DFT results

triclinic Li4CrRhO6 (No. 1) / r²SCAN+U shifted to the HSE06 gap / refractive index at long wavelengths: 2.47 / electronic permittivity: 6.09 / refractive index at 589 nm: 3.05 / birefringence at long wavelengths: 0.448 / birefringence at 589 nm: 0.993 / onset of direct absorption at 1 per μm: 1.86 eV
tetragonal GeMoO4 (No. 109) / r²SCAN+U shifted to the HSE06 gap / refractive index at long wavelengths: 2.56 / electronic permittivity: 6.55 / refractive index at 589 nm: 1.98 / birefringence at long wavelengths: 0.133 / birefringence at 589 nm: 0.094 / onset of direct absorption at 1 per μm: 1.15 eV
monoclinic TlNbO(P2O7) (No. 14) / r²SCAN shifted to the HSE06 gap / refractive index at long wavelengths: 1.81 / electronic permittivity: 3.29 / refractive index at 589 nm: 1.85 / birefringence at long wavelengths: 0.074 / birefringence at 589 nm: 0.079 / Abbe number: 29
triclinic Eu3NbO7 (No. 2) / r²SCAN shifted to the HSE06 gap / refractive index at long wavelengths: 2.12 / electronic permittivity: 4.48 / refractive index at 589 nm: 2.20 / birefringence at long wavelengths: 0.158 / birefringence at 589 nm: 0.213 / Abbe number: 13
tetragonal RbK4I5 (No. 139) / r²SCAN shifted to the HSE06 gap + SOC / refractive index at long wavelengths: 1.72 / electronic permittivity: 2.95 / refractive index at 589 nm: 1.76 / birefringence at long wavelengths: 0.000 / birefringence at 589 nm: 0.000 / Abbe number: 26
monoclinic RbHP2O6 (No. 15) / r²SCAN shifted to the HSE06 gap / refractive index at long wavelengths: 1.52 / electronic permittivity: 2.30 / refractive index at 589 nm: 1.52 / birefringence at long wavelengths: 0.062 / birefringence at 589 nm: 0.064 / Abbe number: 84
triclinic C20H18N4O15P2V4 (No. 2) / r²SCAN+rVV10 shifted to the HSE06 gap / refractive index at long wavelengths: 1.86 / electronic permittivity: 3.45 / refractive index at 589 nm: 1.93 / birefringence at long wavelengths: 0.257 / birefringence at 589 nm: 0.233 / Abbe number: 9.1
monoclinic LaCO (No. 12) / r²SCAN shifted to the HSE06 gap / refractive index at long wavelengths: 2.05 / electronic permittivity: 4.18 / refractive index at 589 nm: 2.10 / birefringence at long wavelengths: 0.167 / birefringence at 589 nm: 0.187 / Abbe number: 30
rhombohedral K3TaTeSe3 (No. 160) / r²SCAN+rVV10 shifted to the HSE06 gap / refractive index at long wavelengths: 2.21 / electronic permittivity: 4.89 / refractive index at 589 nm: 2.42 / birefringence at long wavelengths: 0.011 / birefringence at 589 nm: 0.040 / onset of direct absorption at 1 per μm: 2.74 eV
rhombohedral FrBiTe2 (No. 166) / r²SCAN shifted to the HSE06 gap + SOC / refractive index at long wavelengths: 3.60 / electronic permittivity: 12.9 / refractive index at 589 nm: 4.06 / birefringence at long wavelengths: 0.570 / birefringence at 589 nm: 0.088 / onset of direct absorption at 1 per μm: 1.03 eV
rhombohedral Ba2CaNi3F12 (No. 166) / r²SCAN+U shifted to the HSE06 gap / refractive index at long wavelengths: 1.54 / electronic permittivity: 2.37 / refractive index at 589 nm: 1.55 / birefringence at long wavelengths: 0.010 / birefringence at 589 nm: 0.010 / Abbe number: 76
monoclinic CuMo2O7 (No. 13) / r²SCAN shifted to the HSE06 gap / refractive index at long wavelengths: 2.00 / electronic permittivity: 3.99 / refractive index at 589 nm: 2.05 / birefringence at long wavelengths: 0.198 / birefringence at 589 nm: 0.228 / Abbe number: 24